Calculated properties

With PBE, we obtain for Ru$_{3}$Pt (Immm, No. 71) a N(E) within ~0.2 eV of E$_{F}$ of 1.420 states/eV per atom and an average v$_{F}$ of 3.280 10⁵ m/s.

Calculations on CuS (copper(II) sulfide) (P4$_{2}$/mmc, No. 131) (under 5 GPa pressure) with PBE yield a N(E) within ~0.2 eV of E$_{F}$ of 0.380 states/eV per atom and an average v$_{F}$ of 6.361 10⁵ m/s.

With WC, we obtain for a sheet of CuFeCl4 (+1% biaxial strain in its plane) a N(E) within ~0.2 eV of E$_{F}$ of 0.530 states/eV per atom, a spin polarization P close to the Fermi level of -96.11 % and a maximum spin magnetic moment on a single atom of 3.702 μ_B.

With LDA, we obtain for α-Zr (P63/mmc) (-2.4% biaxial strain in the (0001) plane) a N(E) within ~0.2 eV of E$_{F}$ of 1.081 states/eV per atom, an average v$_{F}$ of 3.481 10⁵ m/s and an avg. in-plane stress (+ = tension) of -3.025 GPa.